Relaxed structures from a DFT study of Cu on Cd's site in CdTe (F-43m)

They can include metastable forms and reference structures, such as a clean host or a free molecule. Learned potentials proposed many of the starting structures, and made any amorphous part.

A periodic cell (Cd127CuTe128, charge -1), relaxed in DD-r2SCAN (13.3% exact exchange):
256
Lattice="-13.0835 13.0835 13.0835 13.0835 -13.0835 13.0835 13.0835 13.0835 -13.0835" pbc="T T T"
Cd 13.129 9.883 -9.882
Cd 9.883 13.129 -9.882
Te 8.177 8.178 -8.178
Te 14.707 8.2 -8.2
Te 11.45 11.45 -8.196
Te 8.2 14.707 -8.201
Cd 13.087 6.559 -6.559
Cd 9.825 9.825 -6.56
Cd 6.559 13.088 -6.56
Cd 6.543 6.544 -6.543
Te 8.171 4.903 -4.903
Te 14.716 4.914 -4.914
Te 4.902 8.172 -4.903
Te 11.445 8.179 -4.91
Te 8.179 11.446 -4.91
Te 4.914 14.716 -4.914
Cd 6.525 3.268 -3.268
Cd 13.085 3.275 -3.275
Cd 19.643 3.258 -3.258
Cd 3.268 6.526 -3.268
Cd 9.81 6.543 -3.275
Cd 16.357 6.54 -3.272
Cd 6.543 9.811 -3.275
Cd 13.085 9.815 -3.277
Cd 3.275 13.086 -3.275
Cd 9.814 13.086 -3.277
Cd 6.54 16.358 -3.273
Cd 3.258 19.643 -3.258
Te 8.17 1.633 -1.633
Te 14.718 1.637 -1.637
Te 21.28 1.633 -1.632
Te 4.882 4.883 -1.623
Te 11.446 4.906 -1.636
Te 17.992 4.904 -1.637
Te 1.633 8.171 -1.633
Te 8.169 8.169 -1.633
Te 14.718 8.177 -1.637
Te 4.906 11.447 -1.636
Te 11.446 11.447 -1.636
Te 1.637 14.719 -1.637
Te 8.177 14.72 -1.637
Te 4.904 17.993 -1.637
Te 1.633 21.28 -1.633
Te 1.511 1.512 -1.511
Cu 0 0 0.001
Cd 6.515 0 0.001
Cd 13.082 0 0.001
Cd 19.651 0 0.001
Cd 3.2 3.201 -0.045
Cd 9.806 3.269 -0.002
Cd 16.36 3.268 0.002
Cd 0 6.516 0
Cd 6.523 6.524 -0.004
Cd 13.083 6.542 0
Cd 3.269 9.807 -0.002
Cd 9.808 9.808 -0.002
Cd 0 13.083 0.001
Cd 6.542 13.083 0
Cd 3.269 16.36 0.002
Cd 0 19.651 0.001
Te 1.512 -1.512 1.512
Te -1.512 1.512 1.512
Te 8.17 -1.633 1.634
Te 14.718 -1.637 1.638
Te 21.28 -1.633 1.634
Te 4.886 1.634 1.634
Te 11.447 1.637 1.638
Te 17.996 1.633 1.634
Te 1.633 4.888 1.633
Te 8.173 4.904 1.638
Te 14.719 4.906 1.636
Te -1.634 8.171 1.634
Te 4.904 8.174 1.638
Te 11.447 8.177 1.637
Te 1.637 11.448 1.637
Te 8.177 11.447 1.637
Te -1.638 14.719 1.638
Te 4.906 14.72 1.637
Te 1.633 17.996 1.634
Te -1.633 21.28 1.634
Cd 3.2 -0.045 3.201
Cd -0.046 3.202 3.201
Cd 6.525 -3.269 3.269
Cd 13.084 -3.275 3.276
Cd 19.643 -3.259 3.259
Cd 9.805 -0.002 3.269
Cd 16.36 0.002 3.269
Cd 6.523 3.259 3.259
Cd 13.08 3.275 3.276
Cd 19.641 3.269 3.269
Cd -3.269 6.526 3.269
Cd 3.258 6.524 3.259
Cd 9.808 6.54 3.273
Cd 16.355 6.543 3.275
Cd -0.002 9.806 3.269
Cd 6.541 9.809 3.273
Cd 13.081 9.815 3.278
Cd -3.276 13.085 3.276
Cd 3.275 13.081 3.276
Cd 9.814 13.082 3.278
Cd 0.002 16.36 3.269
Cd 6.543 16.356 3.276
Cd -3.259 19.643 3.259
Cd 3.268 19.641 3.269
Te 8.171 -4.903 4.904
Te 14.715 -4.914 4.915
Te 4.882 -1.623 4.883
Te 11.446 -1.636 4.907
Te 17.993 -1.638 4.905
Te 1.633 1.634 4.887
Te 8.173 1.638 4.905
Te 14.719 1.636 4.907
Te -1.624 4.883 4.883
Te 4.905 4.906 4.906
Te 11.45 4.914 4.915
Te 17.994 4.903 4.903
Te -4.904 8.172 4.903
Te 1.637 8.174 4.905
Te 8.18 8.18 4.913
Te 14.72 8.179 4.91
Te -1.637 11.447 4.907
Te 11.449 11.45 4.914
Te 4.915 11.451 4.915
Te -4.916 14.716 4.915
Te 1.636 14.719 4.907
Te 8.179 14.721 4.911
Te -1.638 17.993 4.905
Te 4.902 17.995 4.904
Cd 6.543 -6.544 6.545
Cd 3.268 -3.268 6.526
Cd 9.81 -3.275 6.544
Cd 16.358 -3.272 6.541
Cd 0 0.001 6.515
Cd 6.523 -0.004 6.524
Cd 13.083 0 6.542
Cd -3.269 3.269 6.526
Cd 3.258 3.259 6.524
Cd 9.808 3.273 6.541
Cd 16.356 3.274 6.543
Cd -6.545 6.544 6.544
Cd -0.005 6.525 6.524
Cd 6.539 6.54 6.541
Cd -3.276 9.811 6.543
Cd 3.273 9.809 6.541
Cd 0 13.083 6.542
Cd -3.273 16.358 6.541
Cd 3.274 16.355 6.544
Cd 13.087 -6.56 6.561
Cd 13.079 6.559 6.56
Cd 9.815 9.815 6.559
Cd -6.561 13.088 6.56
Cd 6.56 13.079 6.561
Te 8.177 -8.178 8.179
Te 14.706 -8.201 8.202
Te 4.902 -4.903 8.172
Te 11.445 -4.91 8.18
Te 1.633 -1.633 8.171
Te 8.168 -1.632 8.17
Te 14.719 -1.637 8.178
Te -1.634 1.634 8.171
Te 4.903 1.638 8.174
Te 11.447 1.637 8.178
Te -4.904 4.903 8.172
Te 1.637 4.905 8.174
Te 8.18 4.912 8.182
Te 14.721 4.909 8.18
Te -8.179 8.178 8.178
Te -1.634 8.169 8.169
Te 4.912 8.181 8.182
Te 11.46 8.2 8.202
Te -4.911 11.446 8.18
Te 1.636 11.447 8.178
Te 8.201 11.46 8.202
Te -8.202 14.707 8.201
Te -1.637 14.719 8.177
Te 4.909 14.721 8.18
Cd 9.824 -6.559 9.826
Cd 6.542 -3.274 9.811
Cd 13.085 -3.277 9.815
Cd 3.268 -0.001 9.807
Cd 9.807 -0.002 9.809
Cd -0.003 3.269 9.806
Cd 6.54 3.273 9.81
Cd 13.081 3.277 9.815
Cd -3.276 6.543 9.811
Cd 3.272 6.541 9.809
Cd 9.815 6.557 9.816
Cd -6.561 9.825 9.825
Cd -0.003 9.808 9.809
Cd 6.558 9.815 9.816
Cd -3.278 13.085 9.815
Cd 3.277 13.081 9.816
Cd 13.128 -9.883 9.884
Cd 13.038 9.882 9.884
Cd 9.883 13.038 9.884
Cd -9.884 13.129 9.884
Te 8.178 -4.909 11.446
Te 4.905 -1.636 11.447
Te 11.446 -1.635 11.447
Te 1.636 1.638 11.448
Te 8.176 1.637 11.448
Te -1.637 4.907 11.447
Te -4.911 8.179 11.446
Te 1.636 8.177 11.448
Te -1.637 11.446 11.447
Te 11.45 -8.196 11.451
Te 4.914 4.915 11.452
Te 11.45 4.912 11.451
Te 8.201 8.201 11.461
Te 4.912 11.45 11.451
Te -8.197 11.45 11.451
Te 11.571 11.571 11.573
Cd 9.883 9.882 13.039
Cd 9.882 -9.882 13.13
Cd 6.558 -6.559 13.088
Cd 3.274 -3.275 13.086
Cd 9.814 -3.277 13.086
Cd -0.001 0 13.084
Cd 6.54 0 13.084
Cd -3.276 3.276 13.086
Cd 3.274 3.276 13.082
Cd 9.814 3.277 13.083
Cd -0.001 6.542 13.084
Cd -6.56 6.559 13.088
Cd 6.559 6.56 13.08
Cd -3.278 9.815 13.086
Cd 3.276 9.815 13.083
Cd -9.883 9.883 13.13
Te 8.2 -8.2 14.707
Te 4.913 -4.914 14.717
Te 1.636 -1.637 14.719
Te 8.176 -1.637 14.72
Te -1.638 1.637 14.72
Te 4.905 1.636 14.721
Te -4.915 4.914 14.717
Te 1.635 4.907 14.721
Te 8.179 4.91 14.722
Te -8.201 8.201 14.708
Te -1.638 8.177 14.72
Te 4.909 8.179 14.722
Cd 6.539 -3.273 16.358
Cd 3.267 0.002 16.361
Cd 0.001 3.269 16.361
Cd 6.542 3.275 16.357
Cd -3.274 6.54 16.359
Cd 3.274 6.543 16.357
Te 4.903 -1.638 17.994
Te 1.632 1.634 17.997
Te -1.638 4.904 17.994
Te 4.902 4.903 17.996
Cd 3.258 -3.259 19.644
Cd -3.259 3.259 19.644
Cd 3.267 3.268 19.642
Cd -0.001 0 19.653
Te 1.633 -1.633 21.281
Te -1.634 1.633 21.281

A periodic cell (Cd127CuTe128, net moment 1 μB), relaxed in r2SCAN:
256
Lattice="-13.1149 13.1149 13.1149 13.1149 -13.1149 13.1149 13.1149 13.1149 -13.1149" pbc="T T T"
Te 11.585 14.58 -11.585
Cd 13.136 9.936 -9.893
Cd 9.861 13.139 -9.862
Te 8.194 8.203 -8.195
Te 14.74 8.248 -8.233
Te 11.468 11.486 -8.192
Te 8.203 14.747 -8.203
Cd 6.557 6.557 -6.557
Cd 13.118 6.591 -6.583
Cd 9.834 9.842 -6.554
Cd 6.558 13.115 -6.558
Cd 9.836 16.389 -6.56
Te 8.195 4.916 -4.917
Te 14.749 4.938 -4.936
Te 4.908 8.18 -4.908
Te 11.474 8.202 -4.916
Te 8.188 11.473 -4.91
Te 4.916 14.758 -4.917
Te 11.472 14.752 -4.91
Cd 3.271 6.529 -3.272
Cd 9.834 6.557 -3.279
Cd 16.394 6.557 -3.28
Cd 6.548 9.827 -3.274
Cd 13.115 9.839 -3.273
Cd 3.277 13.116 -3.277
Cd 9.828 13.116 -3.272
Cd 6.548 16.404 -3.275
Cd 3.265 19.707 -3.265
Te 4.882 4.866 -1.626
Te 11.477 4.918 -1.642
Te 18.03 4.913 -1.64
Te 1.635 8.177 -1.635
Te 8.179 8.177 -1.635
Te 14.756 8.196 -1.637
Te 4.91 11.47 -1.637
Te 11.467 11.472 -1.634
Te 1.638 14.759 -1.638
Te 8.186 14.759 -1.636
Te 4.908 18.052 -1.638
Te 1.63 21.36 -1.631
Cu -0.001 0 0
Cd 6.562 0 0
Cd 13.114 0 0
Cd 19.667 0 0
Cd 3.222 3.179 -0.022
Cd 23.007 3.179 0.022
Cd 9.841 3.275 0
Cd 16.388 3.275 0
Cd -0.001 6.523 0
Cd 6.531 6.523 -0.003
Cd 19.697 6.523 0.004
Cd 13.114 6.557 0
Cd 3.272 9.824 0
Cd 9.822 9.825 -0.003
Cd -0.001 13.115 0
Cd 6.548 13.115 0
Cd 3.272 16.406 0.001
Cd 9.822 16.404 0.003
Cd 0 19.706 0
Te 1.529 -1.465 1.529
Te 8.204 -1.638 1.643
Te 14.748 -1.642 1.647
Te 21.306 -1.629 1.646
Te 4.922 1.629 1.646
Te 11.48 1.642 1.647
Te 18.025 1.637 1.643
Te 1.63 4.869 1.631
Te 8.198 4.913 1.64
Te 14.751 4.918 1.642
Te 21.347 4.866 1.626
Te -1.636 8.177 1.636
Te 4.908 8.177 1.639
Te 11.472 8.196 1.637
Te 18.05 8.176 1.635
Te 1.638 11.471 1.638
Te 8.186 11.47 1.637
Te -1.639 14.759 1.638
Te 4.91 14.759 1.637
Te 11.468 14.757 1.634
Te 1.635 18.052 1.636
Te -1.631 21.36 1.631
Cd -0.022 3.179 3.222
Cd 6.554 -3.274 3.278
Cd 13.117 -3.29 3.293
Cd 19.669 -3.272 3.281
Cd 3.252 -0.025 3.253
Cd 9.842 -0.002 3.286
Cd 16.387 0.001 3.286
Cd 6.56 3.272 3.281
Cd 13.112 3.289 3.293
Cd 19.675 3.274 3.278
Cd -3.273 6.528 3.272
Cd 3.265 6.522 3.266
Cd 9.835 6.557 3.28
Cd 16.394 6.557 3.28
Cd -0.001 9.824 3.273
Cd 6.548 9.825 3.275
Cd 13.114 9.839 3.274
Cd -3.278 13.116 3.277
Cd 3.277 13.113 3.277
Cd 9.828 13.113 3.273
Cd 0 16.406 3.273
Cd 6.549 16.403 3.275
Cd -3.266 19.707 3.266
Cd 3.272 19.701 3.272
Te 8.195 -4.916 4.918
Te 14.749 -4.938 4.936
Te 4.91 -1.633 4.911
Te 11.478 -1.645 4.928
Te 18.024 -1.642 4.926
Te 1.645 1.629 4.923
Te 8.204 1.641 4.926
Te 14.751 1.645 4.928
Te -1.626 4.866 4.883
Te 4.92 4.912 4.92
Te 11.48 4.938 4.936
Te 18.034 4.916 4.918
Te -4.909 8.18 4.909
Te 1.638 8.177 4.908
Te 8.197 8.198 4.92
Te 14.754 8.202 4.916
Te -1.637 11.47 4.911
Te 4.916 11.472 4.917
Te 11.472 11.477 4.911
Te -4.917 14.758 4.917
Te 1.636 14.759 4.911
Te 8.188 14.756 4.91
Te 4.908 18.05 4.909
Te -1.639 18.052 4.908
Cd -0.004 6.523 6.532
Cd -3.275 9.827 6.549
Cd 3.274 9.825 6.549
Cd -0.001 13.115 6.548
Cd -3.275 16.404 6.549
Cd 3.274 16.403 6.549
Cd 6.557 -6.558 6.557
Cd 3.277 -3.274 6.555
Cd 9.84 -3.29 6.566
Cd 16.389 -3.288 6.566
Cd 0 0 6.562
Cd 6.555 -0.001 6.556
Cd 13.114 0 6.567
Cd 3.28 3.272 6.561
Cd 9.84 3.288 6.566
Cd 16.389 3.289 6.567
Cd -6.558 6.557 6.557
Cd 6.557 6.557 6.558
Cd 13.111 6.591 6.583
Cd 9.836 9.841 6.56
Cd -6.559 13.115 6.559
Cd 6.558 13.114 6.559
Cd 9.834 16.387 6.554
Te 4.917 -4.916 8.195
Te 11.476 -4.937 8.207
Te 1.642 -1.638 8.205
Te 8.197 -1.643 8.198
Te 14.751 -1.645 8.204
Te 4.926 1.642 8.205
Te 11.477 1.644 8.204
Te -4.918 4.916 8.195
Te 1.639 4.913 8.199
Te 8.206 4.935 8.206
Te 14.753 4.937 8.207
Te -8.195 8.203 8.195
Te -1.635 8.177 8.179
Te 4.919 8.199 8.197
Te 11.489 8.248 8.233
Te -4.911 11.473 8.189
Te 1.636 11.47 8.187
Te 8.203 11.482 8.204
Te -8.204 14.747 8.204
Te 11.468 14.744 8.192
Te -1.637 14.759 8.187
Te 4.91 14.756 8.189
Te 8.194 18.026 8.195
Cd 9.849 -6.592 9.849
Cd 6.566 -3.29 9.84
Cd 13.115 -3.291 9.843
Cd 3.285 -0.002 9.843
Cd 9.837 -0.002 9.838
Cd -0.001 3.275 9.842
Cd 6.565 3.288 9.84
Cd 13.114 3.291 9.843
Cd -3.28 6.557 9.835
Cd 3.28 6.557 9.836
Cd 9.842 6.586 9.843
Cd -6.555 9.842 9.834
Cd -0.003 9.825 9.822
Cd 6.56 9.841 9.837
Cd -3.273 13.116 9.829
Cd 3.272 13.113 9.829
Cd -6.561 16.389 9.837
Cd 0.002 16.404 9.822
Cd 6.554 16.387 9.834
Cd 13.093 9.935 9.893
Cd -9.862 13.139 9.862
Cd 9.862 13.09 9.862
Te 11.484 -8.246 11.484
Te 8.206 -4.937 11.476
Te 4.927 -1.645 11.479
Te 11.476 -1.644 11.477
Te 1.646 1.642 11.481
Te 8.203 1.644 11.478
Te -1.643 4.918 11.478
Te 4.935 4.938 11.48
Te 11.479 4.937 11.48
Te -4.917 8.202 11.475
Te 1.637 8.196 11.473
Te 8.232 8.248 11.489
Te -8.192 11.486 11.469
Te -1.634 11.472 11.468
Te 4.91 11.477 11.473
Te 8.192 14.744 11.469
Te -4.911 14.752 11.473
Te 1.633 14.757 11.468
Te 11.585 11.649 11.585
Te -11.586 14.58 11.585
Cd 3.292 -3.29 13.118
Cd 9.842 -3.291 13.116
Cd 0 0 13.115
Cd 6.566 0 13.115
Cd 3.292 3.289 13.112
Cd 9.842 3.291 13.114
Cd -6.584 6.591 13.119
Cd 0 6.557 13.115
Cd 6.582 6.591 13.112
Cd -3.274 9.839 13.115
Cd 3.273 9.839 13.115
Cd -9.894 9.935 13.137
Cd 9.892 9.935 13.093
Te 1.646 -1.642 14.749
Te -4.936 4.938 14.75
Te -8.233 8.248 14.741
Te 8.203 -1.645 14.752
Te 4.928 1.645 14.751
Te 1.642 4.918 14.752
Te 8.206 4.937 14.753
Te -1.638 8.196 14.757
Te 4.916 8.202 14.755
Cd 6.565 -3.288 16.39
Cd 3.286 0.001 16.387
Cd 0 3.275 16.388
Cd 6.566 3.289 16.39
Cd -3.281 6.557 16.394
Cd 3.279 6.557 16.395
Te 4.926 -1.642 18.025
Te 1.642 1.637 18.025
Te -1.64 4.913 18.031
Te 4.917 4.916 18.035
Cd 3.28 -3.273 19.669
Cd 0 0 19.668
Cd 3.278 3.274 19.675
Cd 0.003 6.523 19.698
Te 1.645 -1.629 21.307
Te 1.625 4.866 21.347
Cd 0.021 3.179 23.008

A periodic cell (Cd127CuTe128, charge -1), relaxed in r2SCAN:
256
Lattice="-13.1149 13.1149 13.1149 13.1149 -13.1149 13.1149 13.1149 13.1149 -13.1149" pbc="T T T"
Cd 13.16 9.91 -9.908
Cd 9.908 13.161 -9.908
Te 8.197 8.199 -8.197
Te 14.741 8.224 -8.222
Te 11.477 11.478 -8.216
Te 8.222 14.742 -8.221
Cd 6.559 6.56 -6.559
Cd 13.119 6.577 -6.576
Cd 9.848 9.85 -6.574
Cd 6.575 13.12 -6.575
Te 8.19 4.915 -4.914
Te 14.751 4.928 -4.927
Te 4.914 8.191 -4.914
Te 11.473 8.2 -4.921
Te 8.198 11.474 -4.92
Te 4.926 14.752 -4.925
Cd 6.541 3.276 -3.276
Cd 13.117 3.284 -3.284
Cd 19.69 3.266 -3.266
Cd 3.276 6.541 -3.276
Cd 9.834 6.559 -3.282
Cd 16.397 6.556 -3.28
Cd 6.557 9.835 -3.281
Cd 13.116 9.838 -3.284
Cd 3.282 13.118 -3.282
Cd 9.837 13.117 -3.283
Cd 6.555 16.398 -3.279
Cd 3.265 19.691 -3.265
Te 8.189 1.637 -1.637
Te 14.754 1.641 -1.641
Te 21.331 1.636 -1.637
Te 4.891 4.891 -1.626
Te 11.474 4.918 -1.639
Te 18.037 4.915 -1.641
Te 1.636 8.189 -1.637
Te 8.187 8.188 -1.636
Te 14.755 8.197 -1.64
Te 4.916 11.474 -1.639
Te 11.473 11.474 -1.638
Te 1.64 14.755 -1.64
Te 8.196 14.755 -1.639
Te 4.915 18.038 -1.64
Te 1.636 21.333 -1.636
Te 1.505 1.505 -1.505
Cu -0.001 0 0
Cd 6.53 0 0.001
Cd 13.114 0 0
Cd 19.698 0 0
Cd 3.205 3.205 -0.046
Cd 9.829 3.276 -0.001
Cd 16.399 3.277 0.002
Cd -0.001 6.53 0
Cd 6.537 6.538 -0.004
Cd 13.114 6.557 0.001
Cd 3.275 9.829 -0.001
Cd 9.83 9.831 -0.002
Cd -0.001 13.115 0.001
Cd 6.556 13.115 0.001
Cd 3.275 16.401 0.003
Cd -0.001 19.7 0
Te 1.505 -1.505 1.506
Te -1.506 1.505 1.506
Te 8.19 -1.637 1.638
Te 14.754 -1.641 1.642
Te 21.331 -1.636 1.637
Te 4.897 1.636 1.637
Te 11.475 1.641 1.642
Te 18.039 1.637 1.638
Te 1.636 4.896 1.637
Te 8.192 4.915 1.642
Te 14.755 4.918 1.641
Te -1.638 8.189 1.638
Te 4.914 8.192 1.642
Te 11.474 8.197 1.641
Te 1.64 11.475 1.642
Te 8.195 11.475 1.641
Te -1.642 14.755 1.642
Te 4.917 14.756 1.641
Te 1.636 18.041 1.638
Te -1.638 21.333 1.637
Cd 3.205 -0.047 3.207
Cd -0.047 3.205 3.207
Cd 6.541 -3.277 3.277
Cd 13.117 -3.284 3.284
Cd 19.69 -3.265 3.267
Cd 9.83 -0.002 3.277
Cd 16.399 0.002 3.277
Cd 6.538 3.265 3.267
Cd 13.112 3.284 3.284
Cd 19.688 3.276 3.277
Cd -3.277 6.54 3.277
Cd 3.265 6.538 3.267
Cd 9.831 6.556 3.28
Cd 16.395 6.558 3.283
Cd -0.003 9.829 3.277
Cd 6.554 9.832 3.28
Cd 13.113 9.838 3.285
Cd -3.284 13.117 3.284
Cd 3.282 13.113 3.284
Cd 9.838 13.113 3.285
Cd 0.001 16.401 3.277
Cd 6.558 16.396 3.283
Cd -3.267 19.692 3.267
Cd 3.275 19.689 3.277
Te 8.191 -4.915 4.915
Te 14.752 -4.927 4.927
Te 4.892 -1.627 4.893
Te 11.474 -1.64 4.919
Te 18.036 -1.641 4.917
Te 1.636 1.636 4.898
Te 8.192 1.641 4.916
Te 14.755 1.64 4.919
Te -1.628 4.891 4.893
Te 4.916 4.916 4.917
Te 11.477 4.927 4.927
Te 18.038 4.915 4.916
Te -4.915 8.19 4.915
Te 1.64 8.192 4.916
Te 8.199 8.2 4.923
Te 14.756 8.199 4.922
Te -1.641 11.474 4.919
Te 4.925 11.478 4.927
Te 11.477 11.477 4.925
Te -4.927 14.752 4.927
Te 1.639 14.756 4.918
Te 8.198 14.756 4.922
Te -1.642 18.038 4.916
Te 4.914 18.039 4.915
Cd 3.276 -3.277 6.543
Cd -0.001 0 6.532
Cd 6.538 -0.005 6.539
Cd -3.277 3.276 6.543
Cd 3.265 3.265 6.54
Cd -0.006 6.537 6.539
Cd 6.559 -6.56 6.56
Cd 13.12 -6.577 6.577
Cd 9.835 -3.283 6.559
Cd 16.397 -3.28 6.557
Cd 13.114 0 6.558
Cd 9.831 3.28 6.556
Cd 16.394 3.283 6.56
Cd -6.56 6.559 6.561
Cd 6.554 6.555 6.555
Cd 13.109 6.577 6.577
Cd -3.283 9.834 6.559
Cd 3.279 9.832 6.556
Cd 9.837 9.838 6.573
Cd -6.577 13.12 6.577
Cd -0.001 13.115 6.558
Cd 6.575 13.11 6.576
Cd -3.281 16.398 6.557
Cd 3.282 16.396 6.559
Te 8.197 -8.198 8.198
Te 14.741 -8.223 8.223
Te 4.914 -4.915 8.192
Te 11.473 -4.923 8.199
Te 1.637 -1.637 8.191
Te 8.188 -1.637 8.189
Te 14.754 -1.641 8.198
Te -1.638 1.637 8.191
Te 4.916 1.641 8.194
Te 11.474 1.641 8.197
Te -4.915 4.915 8.193
Te 1.641 4.915 8.194
Te 8.199 4.924 8.2
Te 14.755 4.923 8.2
Te -8.198 8.198 8.198
Te -1.638 8.187 8.189
Te 4.923 8.2 8.2
Te 11.487 8.223 8.223
Te -4.922 11.473 8.2
Te 1.64 11.475 8.197
Te 8.221 11.488 8.222
Te -8.223 14.742 8.223
Te -1.641 14.755 8.197
Te 4.921 14.756 8.199
Cd 9.848 -6.577 9.849
Cd 6.559 -3.283 9.835
Cd 13.116 -3.285 9.839
Cd 3.277 -0.002 9.831
Cd 9.831 -0.002 9.832
Cd -0.002 3.276 9.831
Cd 6.556 3.281 9.833
Cd 13.112 3.286 9.839
Cd -3.283 6.559 9.836
Cd 3.28 6.556 9.832
Cd 9.837 6.574 9.838
Cd -6.576 9.849 9.849
Cd -0.003 9.831 9.831
Cd 6.572 9.839 9.838
Cd -3.286 13.117 9.839
Cd 3.284 13.113 9.838
Cd 13.161 -9.91 9.909
Cd 13.068 9.91 9.909
Cd 9.908 13.068 9.908
Cd -9.909 13.161 9.909
Te 11.478 -8.218 11.478
Te 8.199 -4.923 11.474
Te 4.918 -1.641 11.475
Te 11.473 -1.64 11.474
Te 1.641 1.641 11.476
Te 8.197 1.641 11.475
Te -1.64 4.918 11.475
Te 4.927 4.927 11.478
Te 11.476 4.926 11.478
Te -4.923 8.199 11.474
Te 1.64 8.197 11.475
Te 8.222 8.224 11.488
Te -8.218 11.478 11.478
Te -1.64 11.474 11.474
Te 4.924 11.478 11.477
Te 11.609 11.61 11.609
Cd 6.577 -6.578 13.12
Cd 3.284 -3.284 13.118
Cd 9.838 -3.286 13.117
Cd 0 0 13.116
Cd 6.558 0 13.115
Cd -3.284 3.284 13.118
Cd 3.284 3.284 13.113
Cd 9.838 3.286 13.113
Cd -6.577 6.577 13.121
Cd 0 6.558 13.115
Cd 6.576 6.578 13.11
Cd -3.285 9.839 13.117
Cd 3.284 9.839 13.113
Cd 9.908 9.91 13.069
Cd 9.909 -9.91 13.161
Cd -9.91 9.91 13.162
Te 8.223 -8.224 14.742
Te -8.224 8.223 14.743
Te 4.927 -4.928 14.752
Te 1.641 -1.642 14.755
Te 8.197 -1.641 14.755
Te -1.641 1.641 14.755
Te 4.918 1.64 14.756
Te -4.928 4.927 14.752
Te 1.64 4.918 14.756
Te 8.199 4.923 14.756
Te -1.641 8.197 14.755
Te 4.922 8.2 14.756
Cd 6.556 -3.281 16.398
Cd 3.277 0.002 16.4
Cd 0.002 3.276 16.4
Cd 6.559 3.283 16.395
Cd -3.28 6.556 16.398
Cd 3.283 6.559 16.395
Te 4.916 -1.642 18.037
Te 1.637 1.637 18.04
Te -1.641 4.915 18.037
Te 4.915 4.915 18.039
Cd 3.266 -3.266 19.691
Cd 0 0 19.699
Cd -3.267 3.266 19.69
Cd 3.277 3.276 19.688
Te 1.636 -1.637 21.332
Te -1.637 1.636 21.332
